crystal; symmetry; method; remark; B_0 [GPa]; observed
Cd5S3Se2; #119; PET-OMat-S (machine-learned potential); -; 50; -
MgHg2STe2; #156; GGA-PBEsol; -; 43; -
Ni3Zn3Pb2; Pmm2; MACE-MPA-0 (machine-learned potential); -; 57; -
CdSnZn2O4; C2/m; SevenNet-l3i5 (machine-learned potential); -; 91; -
Sn2SbI; #123; PET-MAD-S 1.6 (machine-learned potential); -; 36; -
cadmium zinc sulfide (CdZn3S4); #215; Stillinger-Weber (force field); -; 85; -
W-Re compound WRe; #65; GGA-PBE; -; 331; -
MoOS; #129; PBE+D3(BJ); -; 85; -
BaCd2Sb2; P-3m1; GGA-PBE; -; 35; -
gallium aluminum phosphide (Ga4AlP5); #82; PET-MAD-S 1.6+D3(BJ) (machine-learned potential); -; 82; -
barium iron niobium oxide (Ba2FeNbO6); #123; MACE-MPA-0 (machine-learned potential); not the ground state; 138; -
sodium copper indium phosphide (Na2CuInP2); #115; PET-OMAD-S (machine-learned potential); -; 44; -
TiNb3O8; P2/m; PET-OMat-S (machine-learned potential); -; 222; -
hcp Fe; #194; GGA-PBE; -; 292; Fe (α, Im-3m): bulk modulus = 168 GPa (300 K)
Al4Se3S; #156; PBE+D3(BJ); -; 31; -
Ru4GeSi3; #6; SevenNet-l3i5 (machine-learned potential); -; 205; -
WMo3O12; Pm; rVV10; -; 61; -
Ni3AlBi; P-6m2; MACE-MPA-0 (machine-learned potential); -; 119; -
Al6P5As; #8; PET-OMAD-S (machine-learned potential); -; 80; -
tungsten molybdenum oxide (WMo3O8); #148; MACE-MPA-0 (machine-learned potential); -; 234; -
Cr-Co-Sn compound CrCoSn2; #10; MACE-MPA-0 (machine-learned potential); -; 99; -
Pt3Fe2Ni; Pmm2; MACE-MPA-0 (machine-learned potential); -; 214; -
olivine LiFeAsO4; Pnma; MACE-MPA-0 (machine-learned potential); -; 83; -
Ga4PAs2Sb; I-42m; GFN1-xTB (tight binding); -; 60; -